Computed values

Calculations on the gas-phase formation of MoO2ClI and SiH2ClI from MoO2I2 and SiH2Cl2 via ligand exchange with CCSD(T)//ωB97X-D3(BJ) (remark: not checked against measurements; its basis overbinds saddles with such heavy atoms, so the barrier is probably too low) yield an activation enthalpy at 298 K relative to the separated reactants on the singlet surface of 105.0 kJ mol⁻¹.
Calculations on an O atom (neighbours Zn at 2.00 Å (which has 3 O), Zn at 2.02 Å (5 O), In at 2.06 Å (5 O), In at 2.14 Å (5 O); 2.75 Å from the defect) at an O vacancy holding one H (charge +1; as H on metal; the missing O was bonded to 3 In and 1 Zn; nearest metals Zn at 1.9 Å, In at 2.2 Å, In at 2.6 Å, In at 2.7 Å and Zn at 2.7 Å) in amorphous In-Zn-O with In:Zn = 1:1 with r²SCAN (remark: not checked against measurements; a learned potential made the glass; without the cell's charged background, about 0.2 eV higher per unit of positive charge; with the core hole its sign may differ) yield an initial-state contribution to the O 1s binding energy shift from the average over O atoms in the defect-free film of 0.15 eV and an initial-state O 1s core-level binding energy shift relative to the same atom in the defect-free structure of 0.36 eV.
Calculations on the reaction RuCp2 → C10H9Ru* + H* (by C-H scission; RuCp2 = bis(cyclopentadienyl)ruthenium) at a full inhibitor layer of ethanol (bound by EtOH → C2H5O* + ½ H2; 5.7 per nm²) on bare Ru(0001) (1.57 nm² cell) with r2SCAN+rVV10 (remark: not checked against measurements; the inhibitors move aside, over an unknown barrier) yield a reaction energy from the separated reactants to the adsorbed products of -0.10 eV.
With HSE06 ΔSCF on r2SCAN+rVV10 geometries, we obtain for a C atom (in C4H14N3Ti; bonded to 3 H and N; one of 4 alike) of the adsorbed product of the step N-Ti(NMe2)3* + NH3 → N-Ti(NH2)(NMe2)2* + HNMe2 (earlier: Ti(NMe2)4 binds at N-H and loses NMe2 as HNMe2) on β-Si3N4(0001) (6.0 NH2/nm², 6.0 NH/nm²) (0.67 nm⁻² coverage) (remark: not checked against measurements; the product may have lower forms) a C 1s binding energy shift relative to C bonded to 3 H and N in gas-phase TDMAT of -1.07 eV.
Calculations on an O atom (neighbours In at 2.07 Å (which has 3 O), In at 2.09 Å (4 O), In at 2.20 Å (6 O); 2.14 Å from the defect) at an O vacancy (charge +1; the missing O was bonded to 2 In and 2 Zn; nearest metals In at 1.8 Å, Zn at 2.3 Å, Zn at 2.6 Å, In at 2.6 Å and Zn at 3.3 Å) in amorphous In-Zn-O with In:Zn = 2:1 with LAK on r2SCAN geometries (remark: not checked against measurements; a learned potential made the glass; it may ionize in a larger cell; this form is never the stable one in HSE06) yield an isotropic ¹⁷O hyperfine constant a_iso of -68.0 MHz, a ¹⁷O HFC tensor principal value of least magnitude of -53.0 MHz, a ¹⁷O hyperfine principal value (intermediate in magnitude) of -54.0 MHz and a ¹⁷O hyperfine coupling A_zz (largest-magnitude principal value) of -98.0 MHz.
With r2SCAN ΔSCF on r2SCAN+rVV10 geometries, we obtain for an F atom (bonded to C, and to Al of the surface) of intact adsorbed hexafluorobutadiene on bare α-Al2O3(0001) (coverage 0.73 per nm²) (remark: not checked against measurements) a F 1s core-electron binding energy shift (ΔCEBE) from F attached to C by a bond of 1.35 Å in gaseous C4F6 of -0.39 eV, an initial-state part of the F 1s shift (relative to F bonded to C in gaseous C4F6, 1.35 Å from its heavy neighbour) of 1.02 eV and a final-state (screening) part of the F 1s shift (relative to F bonded to C in gaseous C4F6, 1.35 Å from its heavy neighbour) of -1.41 eV.
Calculations on orthorhombic HfO2 (Pbcn, nonpolar) with cation substitution levels of 6.25% La and 6.25% Al and a compensating O-site vacancy fraction of 3.12% (fully relaxed, single Hf28La2Al2O62 SQS) with r2SCAN+rVV10 yield a cell volume per cation of 36.21 Å³.
With r2SCAN+rVV10, we obtain for the reaction O-SiH2(NEt2)* → O-SiH2(NHEt)* + CH2=CH2 (alkene elimination; following O-H* + SiH2(NEt2)2 → O-SiH2(NEt2)* + HNEt2; the grafted Si is bonded to one O of the surface) on α-cristobalite SiO2(101) with 4.9 single silanols per nm² (1.63 nm² cell) a ΔZPE‡ of -0.15 eV and a ΔE_ZPE of the reaction, with the products at infinite separation of -0.14 eV.
Calculations on a Ga atom (neighbours O at 1.84, 1.85 and 1.86 Å; H at 1.54 Å; nearest metal Zn at 2.75 Å; 1.54 Å from the defect) at an O vacancy holding one H (charge -1; as H on metal; the missing O was bonded to 1 In, 1 Ga and 1 Zn; nearest metals In at 1.7 Å, Zn at 1.8 Å, Ga at 2.3 Å, In at 3.7 Å and In at 4.2 Å) in amorphous InGaZnO4 of low density (4.75 g/cm³) with r²SCAN (remark: not checked against measurements; a learned potential made the glass; metals trap two of the electrons, and in HSE06 such forms are almost never as stable as charge +1; without the cell's charged background, about 0.2 eV higher per unit of positive charge; with the core hole its sign may differ) yield an initial-state contribution to the Ga 1s binding energy shift from the average over Ga atoms in the defect-free film of -0.36 eV and an initial-state Ga 1s core-level binding energy shift relative to the same atom in the defect-free structure of 0.00 eV.
With LDA on PBEsol geometries, we obtain for random substitution of carbon by hydrogen in hexagonal tungsten monocarbide (P-6m2) (24% of C sites, equivalent to 11.8 per 100 total lattice sites) (remark: not fully relaxed) an electronic density of states at the Fermi energy, N(E_F) of 0.35 states/(eV atom).
With r²SCAN, we obtain for a Ga atom (neighbours O at 1.84, 1.86, 1.94 and 2.13 Å; nearest metal Zn at 2.52 Å; 2.67 Å from the defect) at an O vacancy holding one H (charge 0; as H on metal; the missing O was bonded to 3 Ga; nearest metals Ga at 1.5 Å, Ga at 2.0 Å, Ga at 2.7 Å, Zn at 2.8 Å and Zn at 3.4 Å) in amorphous Ga-Zn-O with Ga:Zn = 2:1 (remark: not checked against measurements; a learned potential made the glass; this method's Ga and In couplings were 30 to 70% too small in two measured radicals; the isotropic part lacks core polarization; this form is never the stable one in HSE06) an isotropic component of the ⁶⁹Ga hyperfine coupling tensor of 1054 MHz, a smallest-magnitude principal value of the ⁶⁹Ga hyperfine tensor of 1008 MHz, an intermediate-magnitude ⁶⁹Ga A-tensor principal component of 1010 MHz and a largest-magnitude principal value of the ⁶⁹Ga hyperfine tensor of 1143 MHz.
Calculations on the N dopant at the O site of amorphous In-Zn-O with cation ratio In:Zn = 1:3 (site: O, original first shell: 3 Zn at 1.96/1.96/1.99 Å + 1 In at 2.18 Å) with HSE06 (relaxed in HSE06) (remark: a learned potential made the glass; not checked against measurements, and a related check on crystals missed; one site in one model; may include the glass's own relaxation) yield an E_c − ε(0/+) of 0.79 eV, an E_c − ε(-/0) of 0.53 eV, an ε(-/+) − E_v of 1.33 eV, an ε(0/+) − E_v of 1.20 eV and an ε(-/0) − E_v of 1.46 eV.
Calculations on an inhibitor layer of diethyl disulfide (bound by Et2S2 → Et2S2*) on a-HfO2 slab with 6.7 surface OH per nm² (simulation cell cross-section 1.19 nm²) with HSE06-D3(BJ)//r2SCAN+rVV10 (remark: r2SCAN+rVV10 missed its lab check on layers' densities and losses; one more molecule would fit; one patch of a glass that a learned potential made; this layer may not form) yield a ΔE_rxn per added molecule, 0 → 0.8 nm⁻² of -1.46 eV and a ΔE_rxn per added molecule, 0.8 → 1.7 nm⁻² of -0.77 eV.
Calculations on an ordered monolayer of the phosphonic acid C8H19O3P (R-PO(OH)2 → RPO3* + H2, R = octyl) on bare TiN(100) surface (4.48 molecules per square nanometre, with 2 in the computational cell) with rev-vdW-DF2 (remark: not checked against measurements) yield a ΔE_rxn per molecule (vs uncoated surface + gas, negative if favourable) of -3.15 eV, a monolayer formation energy per unit area from the uncoated surface and the gas (negative if favourable) of -14.1 eV/nm² and a bare-substrate work function of 3.19 eV.
With HSE06 on r2SCAN geometries, we obtain for an O atom (bonded to 3 Ga at 1.86 to 1.95 Å) (the 3rd highest in coupling of 3 such) in amorphous-phase Ga2O3 (undefected host, quenched structure no. 1) (remark: such values missed their lab check; a learned potential made the glass) a ¹⁷O quadrupolar coupling constant C_Q of 5.17 MHz.
Calculations on Cl replacing Al at the coincidence heterointerface of RuAl(110) and the Ti-terminated (111) face of TiN (substituting for Al 0.5 Å from the interface plane, one solute atom per 1.64 nm², matched at 13:21 surface cells, rotated by 11.3°, TiN strained by 1.7% and -1.2%) with r²SCAN (remark: not checked against measurements; an idealized interface, with no sites tried inside the TiN) yield an energy change on moving the solute from a substitutional site in bulk RuAl to the segregation site of -0.88 eV.
With transition-state theory on rev-vdW-DF2//r2SCAN+rVV10, we obtain for the reaction HfCl4 → HfCl3* + Cl* at a full inhibitor layer of CF3COOH (bound by CF3COOH → C2OF3* + O* + ½ H2; 3.4 per nm²) on bare W(110) (1.48 nm² cell, gas at 10 Pa) (remark: not checked against measurements; from a constrained structure, not a true saddle; the product can fall back, so it assumes a further step that takes 1 s; with estimated vibrations) a log10 of the net turnover frequency in s⁻¹ at 150 °C, neglecting competing reactions of 1.1, a log10 of the net turnover frequency in s⁻¹ at 250 °C, neglecting competing reactions of -1.8 and a log10 of the net turnover frequency in s⁻¹ at 350 °C, neglecting competing reactions of -3.7.
With binary-encounter-Bethe (BEB) theory on Hartree-Fock orbitals with an ωB97M-V threshold, we obtain for gaseous SbFBr (name: bromofluoroantimony) (remark: not checked against measurements) a k_ion (Maxwellian electrons, k_BT = 2 eV) of 3.7e-16 m³/s, a k_ion (Maxwellian electrons, k_BT = 3 eV) of 2.6e-15 m³/s, a k_ion (Maxwellian electrons, k_BT = 5 eV) of 1.5e-14 m³/s and a k_ion (Maxwellian electrons, k_BT = 10 eV) of 6.9e-14 m³/s.
With rev-vdW-DF2, we obtain for the reaction TaBr* → Ta* + Br* on Al-terminated Al3Ta(110) (remark: this method missed its lab check) an activation energy from the adsorbed reactant of 0.88 eV.
With r²SCAN, we obtain for polar orthorhombic (Pca21) Hf0.5Zr0.5O2 with Si on 6.25% of the cation sites ((111) film at -2% biaxial strain, one quasi-random Hf15Zr15Si2O64 cell, uniform polarization reversal with the polar and spacer layers swapping roles) (remark: the same calculation in r2SCAN+rVV10 missed its lab check; real films switch at far lower fields) a homogeneous-switching coercive field from the path's steepest slope, forward of 11.5 MV/cm and an intrinsic coercive field from the maximum slope of the switching path, backward of 9.6 MV/cm.
Calculations on bulk InAs (F-43m) in which 3.12% of the arsenic sites are occupied by germanium (impurity density 5.6×10²⁰ cm⁻³) (r2SCAN+rVV10 cell dimensions of the dopant-free crystal, periodic dopants in the neutral charge state, local point group -43m) with r²SCAN (remark: not checked against measurements) yield a mean radius R_1 of the first coordination shell of Ge of 2.586 angstrom, a Ge offset from the regular lattice position of 0.00 angstrom and an average nearest-neighbor distance of the replaced atom in the undoped crystal of 2.634 angstrom.
Calculations on the gas-phase reaction NbF5(py) → NbF5 + pyridine (py: pyridine) with ωB97M(2)//PBE0-D3(BJ) (remark: not checked against measurements) yield a bond dissociation enthalpy at 298 K of 131.0 kJ mol⁻¹.
Calculations on an F atom (bonded to Al of the surface) of reacted CF3 (split into CF2 (on Ni) and F (on Al)) on bare NiAl(110) surface (1.08 nm⁻² coverage) with RPBE ΔSCF on r2SCAN+rVV10 geometries (remark: its lab check passed, but had no case like this; other products may be lower) yield a binding energy of the F 1s photoemission line (zero at the Fermi level, calibrated using one measured line) of 683.42 eV.
Calculations on a Cl atom (bonded to Si of the surface; one of 2 alike) of reacted Cl2 (split into 2 × Cl (on Si)) on hydrogen-passivated Si(100)-2×1 surface with a single H on every dimer atom (0.85 nm⁻² coverage) with r2SCAN+rVV10 (remark: other products may be lower) yield a length of the Cl-Si bond to the substrate of 2.08 angstrom and a height above the topmost non-hydrogen atom of the adsorbate-free surface of 1.5 angstrom.